Computed values

ordered Ge0.125Si0.875 [P-4m2], neutral missing Ge atom (V_Ge), Ge-rich environment, 64 atoms per supercell
functional: DFT-HSE06
remark: doubtful: it includes the strain energy of another functional's geometry
formation enthalpy: 4.16 eV

Pd2Sc3Zn3 [P-62m], (10-10) surface, 6.0 Å slab
functional: DFT-r2SCAN
workfunction: 3.47 eV

tetragonal scheelite bismuth orthovanadate [I41/a], (101) surface, 14.0 Å slab
functional: PET-OMAD-S (machine-learned potential)
specific surface energy: 0.46 J m⁻²

La2Cu3Ge [Fmmm], neutral Cu vacancy (site 2 of 2), 36-atom cell
functional: DFT-PBEsol
mean density of states in a window of roughly ±0.4 eV centred on EF: 0.710 states/eV per atom

IrO4Rb4 [I4/m], (100) surface, 4.1 Å slab
functional: DFT-PBEsol
remark: not the ground state
net magnetization: 0.31 μB per atom

Al8W3 [C2/m], (100) surface, 8.9 Å slab
functional: DFT-HSE06
workfunction: 4.15 eV

AcSbOSe2 [P4/nmm], sheet, 1 layer
functional: SevenNet-l3i5+D3(BJ) (machine-learned potential)
formation enthalpy: -1.61 eV per atom

IrCoCu2Al6 [P3m1]
functional: SevenNet-l3i5 (machine-learned potential)
Hill-averaged shear modulus GH: 43.03 GPa
Young's modulus E in the Hill approximation: 115.9 GPa
elastic modulus C11: 180.4 GPa
elastic modulus C12: 103.1 GPa
elastic modulus C13: 84.16 GPa
elastic modulus C33: 236.3 GPa

D019 trititanium aluminide, Pb incorporated on the Ti sublattice (Pb_Ti), 1 out of 18
functional: DFT-PBEsol
substitution energy: 0.88 eV

O4SnV [I41md]
functional: DFT (LDA)
net magnetization: 0.17 μB per atom

AsO6PbPt [P312], neutral O self-interstitial (O_i), 27 atoms/cell
functional: DFT-PBEsol
mean density of states in a window of roughly ±0.4 eV centred on EF: 0.279 states/eV per atom

lanthanum orthoniobate [Cmc21], (010) surface, 14.6 Å slab
functional: SCAN+rVV10
ionisation energy: 6.45 eV